Calculated properties

Calculations on ThMnSi$_{2}$ [Cmcm] with r²SCAN yield a largest atomic magnetic moment of 3.04 Bohr magnetons, a volume magnetization μ$_{0M}$ of 0.00 T, a magnitude of the spin polarisation P at the Fermi energy of 0.00 % and a lowest energy among non-FM spin configurations, referenced to FM of -21 meV per magnetic atom.

Calculations on Sc$_{6}$As$_{2}$S [C2/m] with r2SCAN+rVV10 yield a largest atomic magnetic moment of 0.25 Bohr magnetons, a volume magnetization μ$_{0M}$ of 0.00 T, a magnitude of the spin polarisation P at the Fermi energy of 0.00 % and a lowest energy among non-FM spin configurations, referenced to FM of -5 meV per magnetic atom.

With r²SCAN, we obtain for Mn$_{3}$GaAl$_{2}$ [Cmmm] a largest atomic magnetic moment of 3.30 Bohr magnetons, a volume magnetization μ$_{0M}$ of 0.00 T, a magnitude of the spin polarisation P at the Fermi energy of 0.00 % and a lowest energy among non-FM spin configurations, referenced to FM of -50 meV per magnetic atom.

Calculations on NiS$_{2}$O$_{6}$F$_{2}$ [R$\bar{3}$] with r2SCAN+U+rVV10 (remark: the magnetic order is undecided) yield a largest atomic magnetic moment of 1.75 Bohr magnetons, a volume magnetization μ$_{0M}$ of 0.17 T and a lowest energy among non-FM spin configurations, referenced to FM of 0.0 meV per magnetic atom.

Calculations on Ba$_{4}$Pt [P2/m] with r²SCAN (remark: the magnetic order is undecided) yield a largest atomic magnetic moment of 0.02 Bohr magnetons, a volume magnetization μ$_{0M}$ of 0.02 T and a magnitude of the spin polarisation P at the Fermi energy of 10 %.

With r²SCAN, we obtain for Ni$_{3}$Pt$_{4}$Sn [I4/mmm] a largest atomic magnetic moment of 0.98 Bohr magnetons, a volume magnetization μ$_{0M}$ of 0.34 T, a magnitude of the spin polarisation P at the Fermi energy of 56 % and a lowest energy among non-FM spin configurations, referenced to FM of 7 meV per magnetic atom.

Calculations on Ba$_{2}$NpMoO$_{6}$ [I4/m] with r²SCAN yield a largest atomic magnetic moment of 2.47 Bohr magnetons, a volume magnetization μ$_{0M}$ of 0.00 T and a lowest energy among non-FM spin configurations, referenced to FM of -22 meV per magnetic atom.

With r²SCAN, we obtain for CaLaCoNbO$_{6}$ [Pc] a largest atomic magnetic moment of 2.56 Bohr magnetons, a volume magnetization μ$_{0M}$ of 0.00 T and a lowest energy among non-FM spin configurations, referenced to FM of -10 meV per magnetic atom.